Computed values

Task: estimate the PBE result for I6Li2Pd [I4/mmm, No. 139].
Answer: heat of formation -0.53 eV atom⁻¹

Task: estimate the PBE result for rhombohedral double perovskite Ba2BiO6Ta.
Answer: heat of formation -2.51 eV atom⁻¹

Task: estimate the PBEsol result for zinc-blende InSb [F-43m].
Answer: heat of formation -0.07 eV atom⁻¹
As measured, it has a formation enthalpy of -30.5 kJ/mol (cubic, 298 K).

Q: What does MACE-MPA-0 (machine-learned potential) give for PbSiCTe [R3m] (remark: doubtful: it includes the strain energy of another functional's geometry)?
A: The heat of formation is 0.51 eV atom⁻¹.

Task: estimate the PET-OMAD-S (machine-learned potential) result for Ag3AuIn [R3m, No. 160].
Answer: heat of formation 0.02 eV atom⁻¹

Task: estimate the MACE-MPA-0 (machine-learned potential) result for rock-salt VC [Fm-3m].
Answer: heat of formation -0.45 eV atom⁻¹
As measured, it has a formation enthalpy of -101.9 kJ/mol, or -0.5281 eV/atom (NaCl type).

Task: estimate the MACE-MPA-0 (machine-learned potential) result for MgZn5Te6 [R3].
Answer: heat of formation -0.56 eV atom⁻¹

Q: What does PBEsol give for La2MgO6Ti [R-3, No. 148]?
A: The heat of formation is -3.39 eV atom⁻¹.

Task: estimate the PET-OMAD-S (machine-learned potential) result for Bi3Sn5 [R3m, No. 160].
Answer: heat of formation 0.02 eV atom⁻¹

Q: What does PBE give for CuAu-ordered Ga2SbAs [P-4m2]?
A: The heat of formation is -0.23 eV atom⁻¹.

Q: What does MACE-MPA-0 (machine-learned potential) give for GeMg2O4 [P-3m1, No. 164]?
A: The heat of formation is -2.43 eV atom⁻¹.

Task: estimate the r²SCAN result for Co2CuTa [P4/mmm, No. 123] (remark: doubtful: it includes the strain energy of another functional's geometry).
Answer: heat of formation -0.01 eV atom⁻¹

Task: estimate the SevenNet-0 (machine-learned potential) result for LuMn4Al8 [I4/mmm].
Answer: heat of formation -0.36 eV atom⁻¹

Q: What does MACE-MPA-0 (machine-learned potential) give for OS3Tl2Y2 [Pm, No. 6]?
A: The heat of formation is -1.75 eV atom⁻¹.

Task: estimate the r²SCAN result for S4TiZr [P-4m2, No. 115] (remark: doubtful: it includes the strain energy of another functional's geometry).
Answer: heat of formation -1.33 eV atom⁻¹

Task: estimate the PET-OMAD-S (machine-learned potential) result for antifluorite Na2S [Fm-3m, No. 225].
Answer: heat of formation -1.07 eV atom⁻¹
In the lab, Na2S (Fm-3m) shows a formation enthalpy of -1.29 eV/atom (cubic, 298 K).

Task: estimate the rSCAN result for Ge7S2Se6Sn [Pm, No. 6] (remark: doubtful: it includes the strain energy of another functional's geometry).
Answer: heat of formation -0.23 eV atom⁻¹

Q: What does PBEsol give for AsPt [P63/mmc, No. 194]?
A: The heat of formation is -0.26 eV atom⁻¹.

Q: What does PBE give for GeO3Zr [Amm2, No. 38]?
A: The heat of formation is -2.35 eV atom⁻¹.

Task: estimate the optB88-vdW result for Si4Ta2TiW [Pmm2, No. 25] (remark: doubtful: it includes the strain energy of another functional's geometry).
Answer: heat of formation -0.17 eV atom⁻¹

Q: What does PBEsol give for Ca2F2O [Cmmm, No. 65]?
A: The heat of formation is -3.31 eV atom⁻¹.

Task: estimate the PBE result for GeO7Sc2Zr [Cmc21, No. 36].
Answer: heat of formation -2.80 eV atom⁻¹

Q: What does PBE+D3 give for AlBi2Ga [R3m, No. 160]?
A: The heat of formation is 0.04 eV atom⁻¹.

Q: What does PBE give for NbMoWTiO8 [Pm] (remark: doubtful: it includes the strain energy of another functional's geometry)?
A: The heat of formation is -2.28 eV atom⁻¹.